[DFT-PBEsol] HfNiRuSc (F-43m): enthalpy of formation = -0.56 eV per atom
[PET-OMAD-S (machine-learned potential)] Na2PRb (Pmmn): enthalpy of formation = -0.27 eV per atom